| formula | symmetry | case | method | remark | isotropic ¹¹B hyperfine coupling a [MHz] | axial ¹¹B hyperfine coupling b (A∥ = a + 2b) [MHz] |
|---|---|---|---|---|---|---|
| h-BN | P63/mmc | B on N's site next to B on N's site, at the measured lattice, charge -1, spin 1/2, about Cs symmetry, nucleus: B with 2 N at 1.43 to 1.44 Å and 1 B at 1.60 Å, 1.6 Å from the atom with the most spin, mean of 2 alike | HSE | in a test radical the isotropic part was over 25% off the all-electron value | 13.6 | 5.27 |